[DFT-r2SCAN] CaHfCu4Al2 (space group P-6m2): Hf 5d electron count per atom (filled states) = 3.4, occupied Hf 5d band center relative to the Fermi level = -2.62 eV, Cu 3d electron count per atom (filled states) = 9.7, occupied Cu 3d band center relative to the Fermi level = -3.46 eV, Al 3p electron count per atom (filled states) = 2.8, occupied Al 3p band center relative to the Fermi level = -2.87 eV
[DFT-r2SCAN] Zn2GaAl5 (space group Cmcm): Al 3p electron count per atom (filled states) = 2.2, occupied Al 3p band center relative to the Fermi level = -4.29 eV
[DFT-r2SCAN] YCuIn (space group Pmma): In 5p electron count per atom (filled states) = 2.4, occupied In 5p band center relative to the Fermi level = -2.54 eV
[DFT-r2SCAN] double perovskite Sr2SmSbO6: O 2p electron count per atom (filled states) = 5.1, band center ε_2p − E_VBM of occupied O states = -1.45 eV
[DFT-r2SCAN] Rb2SnO2S (space group Cmcm): O 2p electron count per atom (filled states) = 5.1, band center ε_2p − E_VBM of occupied O states = -2.07 eV, S 3p electron count per atom (filled states) = 5.1, band center ε_3p − E_VBM of occupied S states = -0.83 eV
[DFT-r2SCAN] ScCo4Ga8 (space group I4/mmm): Ga 4p electron count per atom (filled states) = 2.3, occupied Ga 4p band center relative to the Fermi level = -4.37 eV
[r2SCAN+rVV10] Rb4Re6S13 (space group C2/c): Rb 4p electron count per atom (filled states) = 6.0, band center ε_4p − E_VBM of occupied Rb states = -11.08 eV, Re 5d electron count per atom (filled states) = 5.5, band center ε_5d − E_VBM of occupied Re states = -3.54 eV, S 3p electron count per atom (filled states) = 4.6, band center ε_3p − E_VBM of occupied S states = -3.41 eV
[DFT-r2SCAN] AgIn17Ga11 (space group Cm): Ag 4d electron count per atom (filled states) = 9.7, occupied Ag 4d band center relative to the Fermi level = -5.50 eV, In 5s electron count per atom (filled states) = 1.2, occupied In 5s band center relative to the Fermi level = -4.67 eV, In 5p electron count per atom (filled states) = 1.7, occupied In 5p band center relative to the Fermi level = -3.68 eV